DFT-HSE06 run on Sc2ZrN3 (P-3m1), (10-10) surface, 5.5 Å film finished: density of states N(E) averaged over approximately EF ± 0.2 eV = 0.199 states/eV per atom
DFT-r2SCAN run on Rb4K2Fe2O5 (Cm) finished: largest atomic spin magnetic moment = 3.398 Bohr magnetons
BLYP run on trigonal MoPd2Au2 (No. 164), (10-10) surface plane, 4.8 Å film finished: density of states N(E) averaged over approximately EF ± 0.2 eV = 0.550 states/eV per atom
RS-DDH run on zinc-blende SiGe (F-43m) finished: theoretical widest DOS gap near the Fermi level EF = 0.905 eV, theoretical energy separation between the highest filled and lowest empty states = 0.905 eV; vs experimental value: Si0.5Ge0.5 (alloy, amorphous): optical gap 1.45 eV (film, hydrogenated a-Si,Ge:H, about 50 at.% Ge, glow discharge, Tauc plot)
rev-vdW-DF2 run on hexagonal TaSnSe2 (No. 194), (11-20) surface plane, 8.5 Å film (remark: doubtful: it includes the strain energy of another functional's geometry) finished: γ_surf = 1.01 J m-2
PET-MAD-S 1.6 (machine-learned potential) run on tetragonal Ca2Pd2Bi (No. 127) (remark: doubtful: it relaxed to a cell whose proportions differ from the given one's by over 8%) finished: ΔHf = -0.75 eV/atom
DFT-PBEsol run on monoclinic PdAu3In (No. 15), Cd-for-In substitution (CdIn), 1 in 6 finished: density of states N(E) averaged over approximately EF ± 0.4 eV = 0.300 states/eV per atom
DFT-r2SCAN run on monoclinic Hf3N4 (No. 12), Zr-for-Hf substitution (ZrHf) (site 2 of 2), 1 in 12 (remark: doubtful) finished: substitution energy = 0.18 eV
DFT-r2SCAN run on TiIr2 (Pnma) finished: density of states N(E) averaged over approximately EF ± 0.4 eV = 0.572 states/eV per atom
DFT-r2SCAN run on Hg2Zn3SeTe4 (Cm) finished: theoretical energy separation between the highest filled and lowest empty states = 0.108 eV
DFT-HSE06 run on FeMoO4Cl (P4/nmm), sheet, 1 layer (remark: not the ground state) finished: net spin moment = 0.71 μB per atom
DFT-PBEsol run on TiIrAl2, (100) film, about 8 Å thick, with Ge for the outermost Al finished: avg. NN distance rNN = 2.525 Å, distance between the outermost atomic planes = 6.304 Å, distance from a substituted site to the nearest host atom in the film = 2.499 Å
SevenNet-0+D3(BJ) (machine-learned potential) run on orthorhombic ordered GaAs0.625Sb0.375 (No. 25), Ge-for-As substitution (GeAs) (site 1 of 4), 1 in 10 finished: substitution energy = 0.72 eV
r2SCAN+SOC run on monoclinic Cd2HgTe3 (No. 5), neutral Cd self-interstitial (Cd(i)), 24-atom cell, from the pure elements (remark: doubtful: it includes the strain energy of another functional's geometry) finished: E_f = 0.89 eV
DFT (LDA) run on Chevrel-phase Mo3Te4, Bi-for-Mo substitution (BiMo), 1 in 12 (remark: doubtful: it includes the strain energy of another functional's geometry) finished: substitution energy = 2.87 eV
DFT (LDA) run on tetragonal CaZn2Si2 (No. 139) finished: theoretical band gap = 0.00 eV
DFT-r2SCAN run on rhombohedral ordered Ga0.8Al0.2P0.2Sb0.8 (No. 160), Cd-for-Ga substitution (CdGa) (site 3 of 4), 1 in 12 finished: substitution energy = 0.81 eV
rVV10 run on W2MoS5Te (P3m1), neutral Mo vacancy, 36-atom cell, from the pure elements finished: E_f = 6.01 eV
DFT-r2SCAN run on In3CuAl3Ge2 (P-62m) finished: density of states N(E) averaged over approximately EF ± 0.4 eV = 0.367 states/eV per atom
WC run on tetragonal Mg4RhCu (No. 97), (100) surface plane, 12.6 Å film (remark: doubtful: it includes the strain energy of another functional's geometry) finished: γ_surf = 1.52 J m-2
DFT-HSE06 run on trigonal Sr3NbFe2O9 (No. 164), neutral Sr vacancy defect (VSr) (site 2 of 2), 45-atom cell finished: net spin magnetisation per cell = 25 Bohr magnetons, largest atomic spin magnetic moment = 3.932 Bohr magnetons
HSEsol run on Ge2Si5C (Cm), (010) surface, 5.5 Å film (remark: doubtful: it includes the strain energy of another functional's geometry) finished: γ_surf = 1.23 J m-2
DFT-HSE06 run on hexagonal CoPtNi6 (No. 187), neutral Pt-on-Ni antisite (PtNi) (site 1 of 2), 24-atom cell (remark: doubtful: the cells may be in different spin or electronic states, so their differences needn't come from the stated change) finished: density of states N(E) averaged over approximately EF ± 0.4 eV = 0.266 states/eV per atom, spin polarization near EF = -25.38 %, net spin magnetisation per cell = 23.17 Bohr magnetons, largest atomic spin magnetic moment = 2.221 Bohr magnetons
DFT-HSE06 run on trigonal FrAgSnCl6 (No. 149) finished: incompressibility = 12 GPa
DFT-HSE06 run on tetragonal YPd2Ge2 (No. 139), (100) surface plane, 8.4 Å film finished: theoretical band gap = 0.00 eV
DFT-r2SCAN run on hexagonal K6AsBi (No. 187), (11-20) surface plane, 14.9 Å film finished: electron affinity (EA) = 2.51 eV
DFT-r2SCAN run on Ta6Al7, (10-11) film, about 13 Å thick finished: E_vac − EF = 4.00 eV
DFT-PBEsol run on tetragonal LaPtGeN (No. 129) finished: V/N = 17.2 Å3/atom
DFT (LDA) run on Ag2ZnF5 (Cmcm), (110) surface, 8.0 Å film (remark: doubtful: the gap is so narrow that the bands may be crossed or inverted) finished: theoretical band gap = 0.03 eV
DFT-HSE06 run on Hf2ZrS4Se2, sheet finished: theoretical widest DOS gap near the Fermi level EF = 1.724 eV, theoretical energy separation between the highest filled and lowest empty states = 1.724 eV
DD-r2SCANH run on triclinic Na4CoO4 (No. 2), neutral Na vacancy defect (VNa) (site 1 of 4), 36-atom cell (remark: not the ground state) finished: theoretical widest DOS gap near the Fermi level EF = 2.110 eV, theoretical energy separation between the highest filled and lowest empty states = 1.413 eV, net spin magnetisation per cell = 21 Bohr magnetons, largest atomic spin magnetic moment = 3.299 Bohr magnetons
vdW-DF3-opt1 run on rhombohedral RbPdF6 (No. 166), (11-20) surface plane, 7.7 Å film (remark: doubtful: it includes the strain energy of another functional's geometry) finished: γ_surf = 0.20 J m-2